Computed values

According to PBEsol, ZnCd3SeSTe2 in Cm, #8 has a bulk modulus B of 50 GPa.

At the EAM (force field) level, the (001) facet of CuAl2 in Immm, #71 (4.1 Å film) shows a surface formation energy of 1.16 J m⁻².

According to LDA, Sn5CdO6 in Pm, #6 (remark: doubtful: it includes the strain energy of another functional's geometry) has a formation energy of -1.28 eV per atom.

According to SevenNet-l3i5 (machine-learned potential), SnSiO4 in P21, #4 has a V/N of 16.8 Å³ per atom.